Formula  System  Functional  Remark  Barrier height to the tetragonal (t) phase [meV per formula unit]
polar orthorhombic (Pca21) Hf0.25Zr0.75O2 with Ba on 6.25% of the cation sites and compensating vacancies on 3.12% of the O sites  stress-free, one quasi-random Zr23Hf7Ba2O62 cell, uniform polarization reversal through the tetragonal structure  r2SCAN+rVV10  not checked against measurements; the tetragonal structure is distorted; the reversed state isn't stable  40.7
polar orthorhombic (Pca21) Hf0.5Zr0.5O2 with Al on 12.5% of the cation sites and compensating vacancies on 3.12% of the O sites  (001) film at 0% biaxial strain, one quasi-random Hf14Zr14Al4O62 cell, uniform polarization reversal through the tetragonal structure  HSE06 on r2SCAN+rVV10 geometries  not checked against measurements; a more distorted form of the stress-free polar phase is lower; the tetragonal structure is distorted; the reversed state isn't stable  4.0
Al,Gd-codoped polar orthorhombic (Pca2_1) HfO2 with Al on 6.25% and Gd on 6.25% of the cation sites and compensating vacancies on 3.12% of the O sites  stress-free, one quasi-random Hf28Al2Gd2O62 cell, uniform polarization reversal through the tetragonal structure  HSE06 on r2SCAN+rVV10 geometries  not checked against measurements; the polar phase is strongly distorted; the tetragonal structure is distorted; the reversed state isn't stable  10.8
polar orthorhombic (Pca21) ZrO2 with Ga on 6.25% of the cation sites and compensating vacancies on 1.56% of the O sites  (111) film at +1% biaxial strain, one quasi-random Zr30Ga2O63 cell, uniform polarization reversal through the tetragonal structure  HSE06 on r2SCAN+rVV10 geometries  not checked against measurements; the reversed state isn't stable  12.7